First-principles data

Al3InN6Sc2 (space group #157) was studied in BLYP (remark: doubtful: it includes the strain energy of another functional's geometry), where its mixing enthalpy with respect to P3m1 InAlN2 and P3m1 ScAlN2 equals -1.738 meV per atom.